First-principles data

HfO2 on SiO2/Si(001), Hf atom (bonded to 6 O at 1.97 to 2.20 Å; 4.9 Å into the amorphous HfO2 from the SiO2/HfO2 interface nearest the channel's upper face) in a stack by HSE06 (remark: one small model of the interface) → intrinsic-atomic-orbital (IAO) charge of Hf (ground state) 1.56 e
a-HfO2/a-InGaZnO4 stack, Hf atom (bonded to 5 O at 1.94 to 2.12 Å; 2.4 Å from the defect's centre; 1.2 Å into the amorphous HfO2 from the interface) at an O vacancy (charge +2; 1.8 Å into the amorphous HfO2 from the interface) in a stack by HSE06 (remark: one small model of the interface) → intrinsic-atomic-orbital (IAO) charge of Hf (ground state) 1.55 e